With DFT-r2SCAN, we obtain for tetragonal LaPdGa2Al [#119] an average Bader volume of La of 22.4 Å³, an average Bader volume of Pd of 22.3 Å³, an average Bader volume of Ga of 21.3 Å³ and an average Bader volume of Al of 11.3 Å³.
Calculations on tetragonal HfPd6Sb [#123] with DFT-r2SCAN yield an enthalpy of formation of -0.6 eV/atom.